Computed values

* wet-etch step in which aqueous HF2⁻ breaks the Ge-Si bond of Ge(OSiH3)2(SiH3)-SiH3 (cluster model for SiGe with native oxide on top), 3 additional explicit water molecules, 1 M etchant, associative mechanism: LC-ωPBE-D3(BJ)/SMD//B3LYP-D4 (remark: this method missed its lab check; the change with temperature is unreliable; rough, as its top isn't a saddle; ωB97M-V's barriers for Ge and SiGe are far above those from measured etch rates) log10 of the Eyring rate per bond in s⁻¹ (80 °C, 1 mol/L of etchant) -12.2
* the aqueous cleavage of the In-N bond of In(OH)F(H2O)-NHIn(OH)2(H2O) (a cluster model of InN) by HF2⁻, 3 further explicit waters, etchant at 1 mol/L, a path on which the metal first binds the new group: ωB97M-V/C-PCM//B3LYP-D4 (remark: this method missed its lab check; the change with temperature is unreliable; the metal has fewer neighbors than in many solids, so may react far more easily than its film; the metal may hold too few waters; ωB97M-V's barriers on metals are below measured ones; forms with a further bridge, which can be much lower, were left out) log10 of the Eyring rate per bond in s⁻¹ (80 °C, 1 mol/L of etchant) 1.2
* breaking of the Y-O bond by aqueous F⁻ in yttrium silicate modeled as the cluster Y(OH)2(H2O)-OSi(OH)3, 3 extra explicit H2O, [etchant] = 1 M, incoming ligand coordinates to the metal first: PBE0-D3(BJ)/SMD//B3LYP-D4 (remark: this method missed its lab check; the change with temperature is unreliable; rough, as its top isn't a saddle; the metal has fewer neighbors than in many solids, so may react far more easily than its film; the metal may hold too few waters; ωB97M-V's barriers on metals are below measured ones; forms with a further bridge, which can be much lower, were left out) log10 of the Eyring rate per bond in s⁻¹ (80 °C, 1 mol/L of etchant) 8.2
* the aqueous cleavage of the Ge-O bond of Ge(OGeH3)(OH)2-OGeH3 (a cluster model of GeO2) by water, 3 further explicit waters, in pure water, associative path: r²SCAN-D4/SMD//B3LYP-D4 (remark: this method missed its lab check; the change with temperature is unreliable) log10 of the Eyring rate per bond in s⁻¹ (80 °C, in pure water) 4.3, log10 of the Eyring rate per bond in s⁻¹ (160 °C, in pure water) 4.0
* aqueous cleavage of the Si-O bond of Si(OH)2-O in the ring Si(OH)2O(SiH2O)4 (a cluster model of SiO2) by water, neat H₂O, associative path, 3 added explicit H₂O: LC-ωPBE-D3(BJ)/SMD//B3LYP-D4 (remark: this method missed its lab check; the change with temperature is unreliable) log10 of the Eyring rate per bond in s⁻¹ (80 °C, in pure water) -0.3, log10 of the Eyring rate per bond in s⁻¹ (160 °C, in pure water) 0.2
* aqueous cleavage of the B-N bond of B(NH2)(OH)-NHB(NH2)2 (a cluster model of boron nitride) by HF with H3O⁺, associative mechanism, 3 additional explicit waters, preformed etchant complex at 1 mol/L: PBE0-D3(BJ)/SMD//B3LYP-D4 (remark: this method missed its lab check; the change with temperature is unreliable; probably overstates the barrier, as another protonated group would leave first; rough, as its top isn't a saddle) log10 of the Eyring rate per bond in s⁻¹ (80 °C, 1 mol/L of preassociated etchant) 2.8
* Si–N scission of a water-solvated silicon nitride cluster (Si(OH)3-NH2) by HF in combination with the H3O⁺ cation, associative mechanism, 3 additional explicit waters, preformed etchant complex at 1 mol/L: DLPNO-CCSD(T)/CBS//B3LYP-D4 plus ωB97M-V/SMD solvation (remark: this method missed its lab check; the change with temperature is unreliable; ωB97M-V's Si-N barriers are far below those from measured etch rates) log10 of the Eyring rate per bond in s⁻¹ (80 °C, 1 mol/L of preassociated etchant) 9.5
* aqueous-phase Si–C scission by F⁻ in the Si(CH2SiH3)(OH)2-CH2SiH3 cluster model of SiC or SiCO, 3 additional explicit water molecules, 1 M etchant, associative mechanism: PBE0-D3(BJ)/SMD//B3LYP-D4 (remark: this method missed its lab check; the change with temperature is unreliable) log10 of the Eyring rate per bond in s⁻¹ (80 °C, 1 mol/L of etchant) -10.0
* the aqueous cleavage of the Si-Cl bond of Si(OSiH3)2(OH)-Cl (a cluster model of SiO2 with leftover Cl) by F⁻, 3 further explicit waters, etchant at 1 mol/L, associative path: PBE0-D3(BJ)/SMD//B3LYP-D4 (remark: this method missed its lab check; the change with temperature is unreliable) log10 of the Eyring rate per bond in s⁻¹ (80 °C, 1 mol/L of etchant) 6.1
* the aqueous cleavage of the Al-O bond of Al(OH)F(H2O)-OAl(OH)2(H2O) (a cluster model of Al2O3) by HF with H3O⁺, 3 further explicit waters, etchant at 1 mol/L, its parts already together, a path on which the metal first binds the new group: r²SCAN-D4/SMD//B3LYP-D4 (remark: this method missed its lab check; the change with temperature is unreliable; the metal has fewer neighbors than in many solids, so may react far more easily than its film; the metal may hold too few waters; ωB97M-V's barriers on metals are below measured ones; forms with a further bridge, which can be much lower, were left out) log10 of the Eyring rate per bond in s⁻¹ (80 °C, 1 mol/L of preassociated etchant) 5.3
* breaking of the Si-Ge bond in a cluster model of SiGe, Si(GeH3)(OH)2-GeH3, on reaction with HCl in the aqueous phase, direct mechanism with no adduct intermediate, 3 additional explicit waters, preformed etchant complex at 1 mol/L: r²SCAN-D4/SMD//B3LYP-D4 (remark: this method missed its lab check; the change with temperature is unreliable; ωB97M-V's barriers for Ge and SiGe are far above those from measured etch rates) log10 of the Eyring rate per bond in s⁻¹ (80 °C, 1 mol/L of preassociated etchant) -2.9
* reaction of SiH3-F with aqueous H3O⁺ that breaks the Si-F bond by acid hydrolysis, 3 additional explicit water molecules, 1 M etchant, associative mechanism: DLPNO-CCSD(T)/CBS//B3LYP-D4 plus ωB97M-V/SMD solvation (remark: this method missed its lab check; the change with temperature is unreliable; probably too high, as the hydronium must stay beside the bond) log10 of the Eyring rate per bond in s⁻¹ (80 °C, 1 mol/L of etchant) -0.2, log10 of the Eyring rate per bond in s⁻¹ (160 °C, 1 mol/L of etchant) 0.9